First-principles data

reaction MoCp2* → Mo(Cp)* + (Cp)* on Mo(110) by optB88-vdW//rev-vdW-DF2 (remark: the same calculation in rev-vdW-DF2 missed its lab check) => reaction barrier measured from the adsorbed reactant 0.29 eV
cyclo[CCCH$_2$CH$_2$CCHCH$_2$CH]* + * → cyclo[CCCH$_2$CH$_2$CCCH$_2$CH]* + H* over Ru(0001) by optB88-vdW//rev-vdW-DF2 (remark: the same calculation in rev-vdW-DF2 missed its lab check) => reaction barrier measured from the adsorbed reactant 0.32 eV